Calculated properties

Compound	Space group	System	expt.	Method	Remark	Result
InN₆Sc₄Y	P3m1	Ti_Sc center (site 3 of 4), 1 out of 12	-	LDA	-	calculated gap between filled and empty levels 0.000 eV
scheelite-type CaMoO4	I41/a	-	shear modulus 40 GPa (tetragonal, single crystal, 298 K, Hill average of single-crystal constants, adiabatic, ultrasonic pulse), Young's modulus 103 GPa, C11 145 GPa (tetragonal, single crystal, 298 K), C12 66.4 GPa (single crystal), C13 44.6 GPa (single crystal), C33 126 GPa (single crystal, 293 K)	GGA-PBEsol	-	shear modulus (Hill average) 37.63 GPa; Young's modulus (Hill average) 97.95 GPa; elastic constant C11 144.8 GPa; elastic constant C12 64.10 GPa; elastic constant C13 49.75 GPa; elastic constant C33 127.2 GPa
Ag₂As₂CaSr	P3̄m1	(112̄0) surface plane, 11.1 Å thick film	-	r²SCAN+rVV10	-	ionization energy 3.88 eV
BPtV	Cmcm	-	-	HSE	-	calculated band gap 0.00 eV
BrO₂SrTl	P2₁/m	(010) surface plane, 6.5 Å thick film	-	PBEsol+D3(BJ)	-	electron affinity 3.31 eV
CoPt3	Pm-3m	Zr substituting for Pt, 1 in 24	-	GGA-PBEsol	-	substitution energy -2.51 eV
Ca2SnTe3	P-3m1	-	-	LAK	doubtful: it includes the strain energy of another functional's geometry	energy of formation -1.17 eV/atom
BaO₆Se₂Sr	R3̄	neutral Oᵢ center, 30-atom simulation cell, with respect to the elemental phases	-	r²SCAN+rVV10	-	defect formation energy -1.12 eV
Co₄InS₈	F4̄3m	(001) surface plane, 4.8 Å thick film	-	PBEsol+SOC	-	density of states within about 0.2 eV of the Fermi level 0.498 states/eV per atom; largest spin moment on one atom 0.626 μB; largest orbital moment on one atom, in size 0.019 μB
Pt₁₂Sn₃Ti	P4/mmm	Ga_Sn center (site 1 of 2), 1 out of 6	-	r²SCAN	-	lattice constant a 3.983 Å; lattice constant c 15.97 Å; mean distance from the doped site to its 12 nearest neighbours 2.799 Å; change in volume per atom -1.064 %
NTaV₂	C2/m	-	-	r²SCAN	-	lattice constant a 7.965 Å; lattice constant b 4.403 Å; lattice constant c 2.841 Å; density 9.957 g/cm³; mean distance to the nearest neighbour 2.015 Å; β of the conventional cell 96.32 °
CaHg₃Mg₂O₆	C2/m	-	-	r²SCAN	-	hole mass (harmonic mean over directions) 1.292 m_e; shear modulus (Hill average) 25.61 GPa; Young's modulus (Hill average) 70.47 GPa; highest zone-centre vibration of the computed cell 673.7 cm⁻¹; energy of mixing from MgHgO2 and CaHgO2 in the R-3m structure 15.20 meV/atom; Poisson's ratio (Hill average) 0.376